ordered Zn2AsI0.5Br0.5 in I-4
functional: HSE06 hybrid DFT
remark: doubtful: it includes the strain energy of another functional's geometry
energy of mixing from Zn2AsBr and Zn2AsI in the I-42d structure: 4.674 meV/atom